Calculated properties

According to r2SCAN+rVV10, a surface Hf atom (bonded to 6 O; 0.8 Å below the adsorbate-free surface's top heavy atom) beside intact adsorbed BF3 on bare monoclinic HfO2(001) (coverage 0.95 per nm²) (remark: the surface is metastable, as it has a lower form; partly dissociated, with a bond stretched by over 18%; at best metastable, as a reacted form is lower; a bond of the surface opens) has a shortest Hf-O bond distance of 2.04 Å and a largest bonded Hf–O distance of 2.23 Å.
At the r2SCAN on HSE06 geometries level, the Mg(Si)-P(C) associate in 4H-silicon carbide (4H polytype, charge +2, spin 3/2, on the quasi-cubic site of C and the quasi-cubic site of Si, about C3v symmetry, nucleus: Mg with 4 C at 2.09 to 2.36 Å and 1 P at 2.39 Å, part of the defect, 2.09 Å from the atom with the most spin) (remark: the isotropic part lacks core polarization) shows a ²⁵Mg isotropic hyperfine coupling constant of -4.98 MHz and an anisotropic ²⁵Mg hyperfine coupling constant b (A∥ = a + 2b) of 1.15 MHz.
According to rev-vdW-DF2, the band of the S-H stretch of SH bonded to Hf (one mode per cell) at the reacting site after the step O-HfI3* + H2S → O-HfI2(SH)* + HI (earlier: HfI4 binds at O-H and loses I as HI) on low-cristobalite SiO2(101) (single-silanol coverage: 4.9 nm⁻²) (in-plane cell area of 1.6 nm²) (remark: such values missed their lab check in r2SCAN+rVV10; the product may have lower forms) has a harmonic vibrational wavenumber ν̃ of 2549 cm^-1.
According to rev-vdW-DF2//r2SCAN+rVV10, the etch step (*Ge)2(*GeH)Ge• + COF2(g) → (*Ge)2(*GeH)GeF + COF(g) (the dangling bond taking F from COF2) on germanium (100) surface in the 2×1 reconstruction with one hydrogen atom at each end of every dimer (simulation cell of 1.28 nm²) (remark: r2SCAN+rVV10 missed its lab check on barriers; semilocal DFT tends to lower or remove radicals' barriers) has a reaction barrier measured from the adsorbed initial state of 1.05 eV, a transition state energy ETS referenced to the free reactants of 0.85 eV, a transition-state energy relative to the adsorbed products of 0.62 eV and an overall reaction barrier, taken as the greatest climb from any state to a later one on the energy profile including desorption of 1.05 eV.
At the HSE06 hybrid DFT level, a complex of one oxygen vacancy and 2 hydrogen atoms near the interface of orthorhombic-phase Hf0.5Zr0.5O2(100) on amorphous Al2O3 (within non-crystalline Al2O3, 0.7 Å from interface no. 1) (remark: one site in one model; a lower structure may be missing; not checked against measurements) shows an energy required to remove 2 H as free atoms, with the charge staying at +2 of 4.57 eV and a binding energy (positive if bound) relative to 2 free H atoms (Fermi level at mid-gap of orthorhombic Hf0.5Zr0.5O2) of 4.57 eV.
According to rev-vdW-DF2 on r2SCAN+rVV10 geometries, the reaction Ge-S + HBr → Ge-Br + H-S of one molecule with one Ge-S bond in GeS2 with an amorphous structure (at a typical Ge–S–Ge linkage of 106°, breaking bond 2.22 Å, target Ge bonded to 4 S, leaving S to 2 Ge) (remark: the same calculation in r2SCAN+rVV10 missed its lab check on reaction energies; a learned potential made the glass) has a reaction energy ΔE referenced to the isolated molecule and the bare glass, negative if favorable of 0.06 eV.
At the r2SCAN with semicore states level, an O atom (bonded to 3 Ga at 1.84 to 1.89 Å) (the lower in coupling of 2 such) in gallium zinc oxide (amorphous, 2 Ga per 1 Zn) (defect-free, melt-quenched sample 3) (remark: such values missed their lab check; a learned potential made the glass) shows a NQCC C_Q for ¹⁷O of 5.51 MHz.
At the r2SCAN meta-GGA level, the point defect Ir(Zr) in monoclinic zirconia (P21/c) (overall spin moment 0 μB when the defect charge is -1, 1 μB when it is -2) (remark: a lower electronic state was found; one charge is never the lowest (negative U); one vibration describes it poorly; the carrier changes its orbital on the way; from an extrapolated curve; such barriers missed their lab check, and real ones can be far lower) shows a classical activation energy for electron capture at charge -1, from the CC diagram of 0.78 eV and a Marcus barrier for conduction-band electron capture by the -1 charge state of 0.38 eV.
According to DD-PBE0 on r2SCAN geometries, an extra Ge atom in amorphous SiOₓ with x = 1.5 (charge 0, mean over cells) (remark: not checked against measurements; the glass is a bond-switching model; an electronic state is unsure) has a migration barrier over 10 Å from the lowest-energy site of 2.59 eV.
According to r2SCAN+rVV10, the reaction N-Si(SiCl3)Cl2* + N2H4 → N-Si(SiCl3)Cl(NHNH2)* + HCl (co-reactant's ligand exchange; following N-H* + Si2Cl6 → N-Si(SiCl3)Cl2* + HCl; the grafted Si is bonded to one NH of the surface; SiCl3 = trichlorosilyl) on β-Si3N4 (0001) surface with NH2 and NH densities of 6.0 and 6.0 nm⁻², respectively (A = 1.50 nm² per surface cell) has a zero-point correction to Ea from the adsorbed state of -0.07 eV, a zero-point energy correction to the transition-state energy relative to the separated reactants of 0.05 eV, a zero-point correction to E_ads before reaction of 0.12 eV and a change in zero-point energy from the separated reactants to the separated products of -0.10 eV.
At the harmonic transition-state theory on rev-vdW-DF2 level, the reaction HCOOH* → COOH* + H* on Mo(321) precovered with 10.8 F per nm² (1.11 nm² cell) (remark: this method missed its lab check on clean surfaces' barriers; any barrier to entering the layer is left out) shows a base-10 logarithm of the reaction probability per incident gas molecule at 300 °C, if not blocked by the layer of -4.7.
According to r2SCAN ΔSCF on r2SCAN+rVV10 geometries, a C atom (bonded to O and W; one of 3 alike) of intact adsorbed W(CO)6 on bare W(110) (coverage 0.88 per nm²) (remark: its lab check passed, but had no case like this; partly dissociated, with a bond stretched by over 18%; at best metastable, as a reacted form is lower) has a C 1s binding energy (referenced to the Fermi level, calibrated to one measured line) of 286.03 eV.
At the rev-vdW-DF2 level, CH3OH(a) → CH2OH(a) + H(a) on the Ru(0001) surface with a preadsorbed chlorine density of 5.9 atoms/nm² (in-plane cell area 1.02 nm²) (remark: not checked against measurements) shows a ΔrE for separately adsorbed species of 0.22 eV.
According to r2SCAN on HSE06 geometries, the F(O)-Fe(Ga) associate in monoclinic gallium oxide (charge 0, spin 2, on the O site with 3 Ga at a mean 1.91 Å and the Ga site with 6 O at a mean 2.00 Å, about C1 symmetry, nucleus: O with 3 Ga at 1.86 to 2.01 Å and 1 Fe at 2.19 Å, 2.19 Å from the atom with the most spin, mean of 2 alike) (remark: in a test radical the isotropic part was over 25% off the all-electron value) has an a_iso(¹⁷O) of -10.8 MHz and a ¹⁷O anisotropic HFCC A_aniso (A∥ = A_iso + 2A_aniso) of -1.91 MHz.
According to TASK on r2SCAN geometries, heavily Mg-doped 4H-SiC (P6_3mc) with 2.78% substitution on the C sublattice (1.3×10²¹ cm⁻³) (periodic array of neutral dopants, site beside 4 Si (quasi-cubic), at the undoped r2SCAN lattice, site symmetry 1, no spin-orbit coupling) (remark: not checked against measurements; another form is close in energy, and other methods may prefer it) has a calculated band center of the lowest impurity band in the band gap, measured from the valence band maximum of 1.60 eV, a calculated lower band edge of the lowest impurity band inside the band gap above the valence-band top of 1.36 eV, a calculated maximum energy of the lowest defect band in the gap above the valence band edge of 1.78 eV, a filling of the first impurity band in the gap of 100 %, a PDOS weight on Mg of the lowest in-gap impurity state of 5 % and a Mg-neighbor share of the lowest in-gap impurity band of 42 %.
At the r2SCAN + one-dimensional multiphonon theory with HSE06 coupling level, Ga on Zn's site next to a vacancy of O in wurtzite ZnO (P63mc) (net spin 0 μB at charge +3 and 1 μB at charge +2, in a metastable form at charge +3) (remark: one charge is never the lowest (negative U); the pair isn't bound at some charges; from an extrapolated curve; near or past the s-wave limit, so it only shows fast capture; such values missed their lab check badly, and real capture can be far faster) shows an electron trapping cross-section at 300 K, direct multiphonon mechanism, trap charge +3 before capture of 1.7e-11 cm².